Calculated properties

At the HSE06 hybrid DFT level, tetragonal TaVRh2 (P4/mmm, tetragonal) shows a calculated Eg of 0.00 eV.
According to HSE06 hybrid DFT, orthorhombic Fr2CuAgO4 (Amm2, orthorhombic) (+2% uniaxial deformation along [100]) has a calculated Eg of 2.78 eV.
According to HSE06 hybrid DFT, tetragonal In4AlAs5 (I-4m2, tetragonal) has a calculated Eg of 0.76 eV.
At the DD-r2SCANH level, tetragonal Sr5SSe4 (I4/mmm, tetragonal) (at 2 gigapascals) shows a calculated Eg of 3.78 eV.
At the DFT (PBEsol) level, rhombohedral Pb2Zn4S5Se (R3m, rhombohedral) shows a calculated Eg of 0.39 eV.
At the DD-RSH-CAM level, monoclinic MgLa2ZrO6 (C2/m, monoclinic) shows a calculated Eg of 6.87 eV.
At the r2SCAN+D3(BJ) level, monoclinic C2Cl4S2 (P2_1/c, monoclinic) shows a calculated Eg of 3.17 eV.
According to TASK, tetragonal AgPbTeF (P4/nmm, tetragonal) (at 6 gigapascals) has a calculated Eg of 1.62 eV.
According to vdW-DF-cx, FePd2Pt (P4/mmm) has a calculated Eg of 0.00 eV.
According to rSCAN, tetragonal CaScTaAu2 (I-4m2, tetragonal) (keeping the CaScTaIr2 lattice) has a calculated Eg of 0.00 eV.
According to TM, hexagonal TiBiS2 (P-6m2, hexagonal) has a calculated Eg of 0.00 eV.
At the ωB97X level, rhombohedral BeHgS2 (R3m, rhombohedral) shows a calculated Eg of 6.45 eV.
At the HSE12 level, hexagonal aluminium diboride (P6/mmm, hexagonal) shows a calculated Eg of 0.00 eV.
According to HSEsol, tetragonal BaO2 (I4/mmm) has a calculated Eg of 3.64 eV.
According to HSE06 hybrid DFT, rhombohedral NaAg2ScCl6 (R-3, rhombohedral) (remark: doubtful: the cell may not be fully relaxed) has a calculated Eg of 4.65 eV.
At the DFT-LDA level, Hf3NbPd8 (Immm) shows a calculated Eg of 0.00 eV.
At the HSE06 hybrid DFT level, monoclinic RbNaZnS2 (C2/c, monoclinic) (+5.4% [010]/[100] shear strain) shows a calculated Eg of 3.39 eV.
At the vdW-DF level, tetragonal HfTiP (P4/nmm, tetragonal) shows a calculated Eg of 0.00 eV.
According to r2SCAN+rVV10, orthorhombic PbSn (Pmna, orthorhombic) has a calculated Eg of 0.00 eV.
At the DD-RSH-CAM level, tetragonal KAgC2 (P4/mmm, tetragonal) shows a calculated Eg of 4.69 eV.
At the DFT (PBEsol) level, monoclinic Ta6O (C2/m, monoclinic) (at 20 gigapascals) shows a calculated Eg of 0.00 eV.
According to SOGGA11-X, hexagonal Na2SeS (P6_3mc, hexagonal) has a calculated Eg of 3.72 eV.
According to HSE06 hybrid DFT, monoclinic InMoO4F (C2/m, monoclinic) (-3% uniaxial deformation along [001]) has a calculated Eg of 5.49 eV.
At the HSE06 hybrid DFT level, trigonal InAl5As3Sb3 (P3m1, trigonal) (-1.5% biaxial (11-20) strain at constant perpendicular cell length) shows a calculated Eg of 1.11 eV.
At the HSEsol+SOC level, orthorhombic Cd3HgS2Se2 (Pmm2, orthorhombic) shows a calculated Eg of 1.12 eV.
According to HSE06 hybrid DFT, cubic Ca3CdF8 (Pm-3m, cubic) has a calculated Eg of 7.26 eV.
At the r2SCAN meta-GGA level, tetragonal V2Mn3Al (P4/mmm, tetragonal) (remark: doubtful) shows a calculated Eg of 0.00 eV.
At the HSE06 hybrid DFT level, Ti2YS (R3m) shows a calculated Eg of 0.00 eV.
According to r2SCAN meta-GGA, Cr4Mg (I4/m) has a calculated Eg of 0.00 eV.
According to HSE06 hybrid DFT, tetragonal CaTiPt2Sn (I-4m2, tetragonal) has a calculated Eg of 0.00 eV.
At the HSE06 hybrid DFT level, Pd3Rh (Pm-3m) shows a calculated Eg of 0.00 eV.
At the HSE06 hybrid DFT level, rhombohedral InAl4P5 (R3m, rhombohedral) shows a calculated Eg of 1.78 eV.